Simulation summary

With sX-LDA, we obtain for a (100)-oriented ordered CdS$_{0.4}$Se$_{0.6}$ surface in C2 (18.9-Å-thick slab) a calculated band gap of 1.13 eV.
Calculations on the Nb-Rh-Zn compound NbRh$_2$Zn in I4/mmm with HSE06 (remark: doubtful: it includes the strain energy of another functional's geometry) yield a ΔH$_f$ of -0.72 eV atom⁻¹.
With PET-OMat-S (machine-learned potential), we obtain for the rubidium silver indium chloride RbAgInCl$_6$ in C2 an arithmetic mean of the Voigt and Reuss shear moduli of 5.78 GPa, a Hill Young's modulus E$_H$ of 15.09 GPa, a Poisson's ratio (Voigt–Reuss–Hill average) of 0.305, a polycrystalline longitudinal elastic wave velocity v$_l$ of 2.645 km/s, a S-wave velocity of the polycrystalline material of 1.400 km/s and a Debye characteristic temperature from elastic data of 145.9 K.
Calculations on the neutral I$_\text{Na}$ defect in NaICl$_2$ in R$\bar{3}$m (calculated in a cell of 28 atoms) with SCAN+rVV10 yield a total spin magnetic moment of the cell of 1.999 Bohr magnetons and a highest spin moment of any atom of 0.803 Bohr magnetons.
Calculations on the neutral Pd$_\text{Al}$ defect in Ta-Pd-Al compound Ta$_2$PdAl$_3$ in P6$_3$/mmc (calculated in a cell of 36 atoms) with r²SCAN yield an average outward relaxation of the first-neighbor shell around the defect of 0.005 Å and a greatest distance moved by any host atom of 0.085 Å.
With rev-vdW-DF2, we obtain for the (100) facet of Mg-La-Pd compound Mg$_3$La$_2$Pd$_2$ in C2/m (14.4-Å-thick slab) (remark: doubtful: it includes the strain energy of another functional's geometry) a γ$_{surf}$ of 1.13 J/m2.
Calculations on the neutral Vac$_\text{V}$ defect in Ca-V-Ir compound Ca$_2$VIr$_3$ in P6$_3$/mmc (calculated in a cell of 36 atoms) with PBEsol yield a density of states N(E) averaged over approximately E$_F$ ± 0.4 eV of 0.740 states/eV per atom.
With PBEsol, we obtain for the (100) facet of zirconium palladium arsenide ZrPd$_7$As$_2$ in I4/mmm (6.1-Å-thick slab) a density of states N(E) averaged over approximately E$_F$ ± 0.2 eV of 0.592 states/eV per atom.
Calculations on MoNbS$_2$Se$_2$ in P3m1 with r2SCAN+D3(BJ) yield an a of 3.314 Å and a unit cell dimension c of 12.57 Å.
Calculations on the indium gallium aluminum antimonide In$_4$GaAlSb$_6$ in Pmm2 with LDA (remark: doubtful) yield a density of states N(E) averaged over approximately E$_F$ ± 0.4 eV of 0.467 states/eV per atom.
Calculations on the Hf$_\text{Sc}$ defect in Sc-Pt-Al compound Sc$_2$Pt$_3$Al in R$\bar{3}$m (6.25% Hf substitution) with r²SCAN yield an a of 5.397 Å, a unit cell dimension c of 12.05 Å, a mean distance between the dopant and its 16 nearest neighbours of 3.105 Å and a volumetric strain based on volume per atom of -0.015 %.
With r2SCAN+SOC, we obtain for the Au-Ag compound Au$_5$Ag$_2$ in C2/c a density of states N(E) averaged over approximately E$_F$ ± 0.4 eV of 0.272 states/eV per atom.
Calculations on NiMnSe$_3$S in Cm with GAM yield a net magnetic moment μ of 0.47 μ_B/atom.
With r²SCAN, we obtain for MoCo2Ni in I-4m2 a density of states N(E) averaged over approximately E$_F$ ± 0.2 eV of 0.663 states/eV per atom, a mean Fermi speed of 2.975 10⁵ m/s, a spin polarisation in the vicinity of the Fermi level of 21.07 % and a highest spin moment of any atom of 1.552 Bohr magnetons.
Calculations on the neutral V$_\text{Zn}$ defect (8-fold site) in Ba-Zn compound Ba$_4$Zn$_3$ in R$\bar{3}$m (28-atom host supercell, Zn-rich regime) with HSE06 (remark: doubtful: it includes the strain energy of another functional's geometry) yield a defect formation enthalpy ΔH$_f$ of 0.64 eV.
Calculations on the neutral Ge$_\text{i}$ defect in calcium germanide Ca$_5$Ge$_3$ in I4/mcm (32-atom host supercell, Ge-rich regime) with PBEsol yield a defect formation enthalpy ΔH$_f$ of 0.54 eV.
Calculations on the Ta-Ti-Ru-Cu compound TaTi$_7$Ru$_6$Cu$_2$ in C2/m (widely separated impurity pair) with PBEsol yield a density of states N(E) averaged over approximately E$_F$ ± 0.4 eV of 0.578 states/eV per atom and a pair interaction energy (negative = attractive) of 0.147 eV.
Calculations on a neutral Pd vacancy in SrScPd2Al in I-4m2 (25-atom cell) with r²SCAN yield an average outward relaxation of the first-neighbor shell around the defect of 0.053 Å and a greatest distance moved by any host atom of 0.136 Å.
Calculations on a sheet of CuO2 in R-3m (4 layers) with rev-vdW-DF2 yield a work function φ of 7.85 eV.
With PBEsol, we obtain for the neutral V$_\text{Se}$ defect (next to 3 Ni) in a sheet of iridium nickel selenide IrNi$_3$Se$_8$ (calculated in a cell of 36 atoms) (remark: doubtful) a work function φ of 5.24 eV.
Calculations on the N$_\text{C}$ defect in RbC$_2$O$_2$ in P$\bar{1}$ (on 1 of 12 sublattice sites) with LDA (remark: doubtful: it includes the strain energy of another functional's geometry) yield a substitution energy E$_{sub}$ of 0.95 eV.
Calculations on the (010) surface of RuRhPtAl3 in Amm2 (6.2 Å film) with r²SCAN yield a work function φ of 4.87 eV.
Calculations on the (100) facet of cesium silver copper bromide Cs$_2$AgCuBr$_6$ in I4/mmm (3.7-Å-thick slab) with r²SCAN yield a CBM depth below vacuum of 5.82 eV.
With N12, we obtain for the scandium gallium nitride Sc$_6$Ga$_2$N in Fm$\bar{3}$m a density of states N(E) averaged over approximately E$_F$ ± 0.4 eV of 0.851 states/eV per atom.
With HSE06, we obtain for the Ga$_\text{Ni}$ defect in gamma-Ni (on 1 of 27 sublattice sites) (remark: doubtful: the cells may be in different spin or electronic states, so their differences needn't come from the stated change) a density of states N(E) averaged over approximately E$_F$ ± 0.4 eV of 0.308 states/eV per atom, a spin polarisation in the vicinity of the Fermi level of -41.24 %, a total spin magnetic moment of the cell of 22.01 Bohr magnetons and a highest spin moment of any atom of 0.992 Bohr magnetons.
With PBEsol, we obtain for a neutral S-on-Sn antisite (next to 3 S and 3 Te) in TiSn3S4Te4 in Cm (24-atom cell) a calculated occupied-unoccupied gap of 0.000 eV.
With PBEsol, we obtain for the (100) facet of hafnium palladium silicide Hf$_2$PdSi$_2$ in C2/m (13.4-Å-thick slab) a density of states N(E) averaged over approximately E$_F$ ± 0.2 eV of 0.486 states/eV per atom.
Calculations on PtSiS in Pca21 with r²SCAN yield a cell volume per atom of 16.3 A^3/atom.
Calculations on the (100) facet of Ti-Pd compound Ti$_5$Pd in Cmmm (8.7-Å-thick slab) with SG4 (remark: doubtful: it includes the strain energy of another functional's geometry) yield a γ$_{surf}$ of 2.00 J/m2.
Calculations on the Pb$_\text{In}$ defect in Al$_3$InPAs$_3$ in Pmm2 (on 1 of 4 sublattice sites) with PBEsol yield a substitution energy E$_{sub}$ of 1.42 eV.
With N12, we obtain for the (100) facet of uranium oxide UO$_3$ in P2$_1$2$_1$2$_1$ (10.4-Å-thick slab) (remark: doubtful: it includes the strain energy of another functional's geometry) a γ$_{surf}$ of 0.51 J/m2.
Calculations on a neutral H interstitial in Ca2SnBiO6 in R3 (30-atom cell) with r²SCAN yield a greatest distance moved by any host atom of 0.355 Å.